First-principles data

clean Si(111)-2×2 adatom surface, reaction Ge2H6(g) → GeH3* + GeH3* (dissociative adsorption; GeH3 goes to the Si rest atom and GeH3 to the Si adatom) at an adatom and the nearest rest atom (bare Si and bare Si), 1.54 nm² surface cell by transition-state theory on RPBE//r2SCAN+rVV10 (remark: r2SCAN+rVV10 missed its lab check on barriers) → log10 of the rate of crossing the barrier in s⁻¹ (from the gas at 1 Torr, per free site, 400 °C) -4.1, log10 of the rate of crossing the barrier in s⁻¹ (from the gas at 1 Torr, per free site, 600 °C) -2.7, log10 of the rate of crossing the barrier in s⁻¹ (from the gas at 1 Torr, per free site, 800 °C) -1.7, log10 of the rate of crossing the barrier in s⁻¹ (from the gas at 1 Torr, per free site, 1000 °C) -1.1